Simulation summary

We ran LAK with a full core hole on r²SCAN geometries on a random O atom in In-Ga-Zn oxide (amorphous, 1:1:2 metal atomic ratio) (defect-free) (remark: such values missed their lab check; a learned potential made the glass) and found that its centroid of the O K-edge absorption (over 528 to 548 eV, with 1 eV broadening, calibrated to ZnO's measured peak, mean over the 3 sites where it's bonded to 3 In and 1 Zn) is 538.41 eV, its centroid of the O K-edge absorption (over 528 to 548 eV, with 1 eV broadening, calibrated to ZnO's measured peak, mean over the 7 sites where it's bonded to 1 In, 1 Ga and 1 Zn) is 538.51 eV, its centroid of the O K-edge absorption (over 528 to 548 eV, with 1 eV broadening, calibrated to ZnO's measured peak, mean over the 6 sites where it's bonded to 1 In, 1 Ga and 2 Zn) is 538.52 eV, its centroid of the O K-edge absorption (over 528 to 548 eV, with 1 eV broadening, calibrated to ZnO's measured peak, mean over the 3 sites where it's bonded to 1 In and 2 Zn) is 538.34 eV, its centroid of the O K-edge absorption (over 528 to 548 eV, with 1 eV broadening, calibrated to ZnO's measured peak, mean over the 9 sites where it's bonded to 1 In and 3 Zn) is 538.55 eV and its centroid of the O K-edge absorption (over 528 to 548 eV, with 1 eV broadening, calibrated to ZnO's measured peak, mean over the 3 sites where it's bonded to 4 Zn) is 538.38 eV. We ran LAK with a full core hole on r²SCAN geometries on a random O atom in In-Ga-Zn oxide (amorphous, 4:2:3 metal atomic ratio) (defect-free) (remark: such values missed their lab check; a learned potential made the glass) and found that its centroid of the O K-edge absorption (over 528 to 548 eV, with 1 eV broadening, calibrated to ZnO's measured peak, mean over the 3 sites where it's bonded to 2 In and 2 Zn) is 538.52 eV, its centroid of the O K-edge absorption (over 528 to 548 eV, with 1 eV broadening, calibrated to ZnO's measured peak, mean over the 5 sites where it's bonded to 3 In and 1 Zn) is 538.38 eV, its centroid of the O K-edge absorption (over 528 to 548 eV, with 1 eV broadening, calibrated to ZnO's measured peak, mean over the 7 sites where it's bonded to 1 In and 2 Ga) is 538.60 eV and its centroid of the O K-edge absorption (over 528 to 548 eV, with 1 eV broadening, calibrated to ZnO's measured peak, mean over the 9 sites where it's bonded to 1 In, 1 Ga and 1 Zn) is 538.47 eV.